DFT results

- Fe4Co3Pd (I41/amd): TM calculated bandgap energy 0.0 eV